First-principles data

We ran BEEF-vdW on Co4Si (I4/m) (spins up-up-down) (remark: doubtful) and found that its relative energy vs. the run started with all spins parallel is 69.29 meV per Co atom. We ran GGA-PBEsol on Co1 Ir5 (No. 38) (spiral order, spins rotating in 90° steps) (remark: doubtful) and found that its relative energy vs. the run started with all spins parallel is 6.078 meV per Co atom. When Cl2 Co1 F2 Na2 (No. 12) (up-down-up-down spin configuration) is calculated with HSE (remark: doubtful), the relative energy vs. the run started with all spins parallel is -0.275 meV per Co atom. We ran WC on Co1 Ir2 Pt1 (No. 99) (up-down-up-down spin configuration) (remark: doubtful) and found that its relative energy vs. the run started with all spins parallel is 112.5 meV per Co atom. We ran r²SCAN on Co1 Ir2 Ru1 (No. 47) (uud state) (remark: doubtful) and found that its relative energy vs. the run started with all spins parallel is 107.1 meV per Co atom. We ran GGA-PBEsol on Co2AgCu (R-3m) (spins up-down-up-down) (remark: doubtful) and found that its relative energy vs. the run started with all spins parallel is 177.5 meV per Co atom.